Calculated properties

formula; case; theory; remark; result
SiH2CH2CHCH2* dissociation to SiHCH2CHCH2* + H* on Si-terminated PtSi(011) (cell axes ordered b < a < c); -; RPBE//rev-vdW-DF2; not checked against measurements; ΔrE for separately adsorbed species -0.52 eV
H transfer from NH3* to Me-amd* to form HMe-amd* and NH2* on Cu(111); HMe-amd: N,N'-dimethylacetamidine, Me-amd: N,N'-dimethylacetamidinate; r²SCAN+rVV10//rev-vdW-DF2; not checked against measurements; ΔrE for separately adsorbed species 0.55 eV
decomposition of surface-bound MoOBr2 to surface-bound MoOBr and bromine adatom on Mo(110); -; rev-vdW-DF2; this method puts whole depositions too far uphill; ΔrE for separately adsorbed species -0.77 eV
a-SiO2 with an OH site density of 4.1 sites/nm²; "reaction O-H* + MoCl5 → O-MoCl4* + HCl at a full inhibitor layer of (3-aminopropyl)triethoxysilane (bound by APTES + H* → SiC7H18NO2* + C2H6O; 1.4 per nm²), lateral cell area: 1.45 nm²"; optB88-vdW//r²SCAN+rVV10; "not checked against measurements; one patch of a glass that a learned potential made; the separated products may be too high; the slab has a lower form"; overall reaction energy, separated reactants to separated products 0.10 eV
bond-breaking step Al(N(CH3)2)Cl2_ads → Al(N(CH3)2)Cl_ads + Cl_ads on the Al/Ir-terminated IrAl(110) slab; -; RPBE//rev-vdW-DF2; this method puts whole depositions too far uphill; ΔrE for separately adsorbed species -0.05 eV
splitting of chemisorbed AlH(CH3)I into adsorbed AlH(CH3) and an iodine adatom on Al-terminated θ-CuAl2(001); -; r²SCAN+rVV10//rev-vdW-DF2; this method puts whole depositions too far uphill; ΔrE for separately adsorbed species 0.05 eV
otherwise clean pseudomorphic Si0.5Ge0.5(001)-2×1 on Si (−2.0% in-plane strain); "reaction GeH2* → GeH* + H* (decomposition of an adsorbed fragment; the group's H moves to a surface Si atom that is two bonds from its site) bridging the two atoms of one dimer (Si and Si), 2.36 nm² slab cell"; rev-vdW-DF2//r²SCAN+rVV10; "not checked against measurements; one random arrangement of the alloy"; "energy change of the reaction -0.21 eV; energy of reaction to the product, lowest-energy site found -0.31 eV"
elementary step cyclo[CH(O)CH2CH2CHCHCH]* → cyclo[CCHCH(O)CH2CH2CH]* + H* on the Ru(0001) surface; -; rev-vdW-DF2; not checked against measurements; ΔrE for separately adsorbed species 0.04 eV